DFT results

## Ge2SSe3, sheet
SevenNet-0 (machine-learned potential) results
formation enthalpy: -0.2 eV per atom

## MoGeSi (space group P4/mmm, #123)
PBEsol results
formation enthalpy: -0.4 eV per atom

## Hg6S5Se (space group P-4m2, #115)
PBE+D3(BJ) results
formation enthalpy: -0.2 eV per atom

## zirconium iridium platinum boride (Zr2Ir3Pt3B2) (space group P4mm, #99)
MACE-MPA-0 (machine-learned potential) results
remark: doubtful: it relaxed to a cell whose proportions differ from the given one's by over 8%
formation enthalpy: -0.6 eV per atom

## gold zinc tin selenide (Au2ZnSnSe4) (space group Aem2, #39)
LDA results
remark: doubtful: it includes the strain energy of another functional's geometry
formation enthalpy: 0.0 eV per atom

## Bi4SSe5, sheet
PBEsol results
formation enthalpy: -0.4 eV per atom

## cadmium(II) iodide (CdI2), sheet
PBEsol results
formation enthalpy: -0.8 eV per atom

## Cr2V4O9F3 (space group Amm2, #38)
PBE+U results
formation enthalpy: -2.6 eV per atom

## indium(III) nitride (InN) (space group P-6m2, #187)
PBE results
formation enthalpy: 0.7 eV per atom
measured: InN (P63mc): formation enthalpy = -4.8 kcal/mol (298 K)

## WMoS4, sheet
PW91 results
formation enthalpy: -0.9 eV per atom

## Au2ZnSnO4 (space group P-3m1)
PBEsol results
formation enthalpy: -0.7 eV per atom

## Ni-Ag compound NiAg7 (space group Cmmm, #65)
PET-OMat-S (machine-learned potential) results
formation enthalpy: 0.1 eV per atom

## PdSeS (space group P21/c, #14)
r2SCAN results
remark: doubtful: it includes the strain energy of another functional's geometry
formation enthalpy: -0.3 eV per atom

## MgCdSSe (space group R3m, #160)
PBE results
formation enthalpy: -1.0 eV per atom

## La2NP (space group R-3m, #166)
PET-MAD-S 1.6 (machine-learned potential) results
formation enthalpy: -1.6 eV per atom

## barium titanium lead oxide (Ba3Ti2PbO9) (space group Cmmm, #65)
optB88-vdW results
remark: doubtful: it includes the strain energy of another functional's geometry
formation enthalpy: -2.9 eV per atom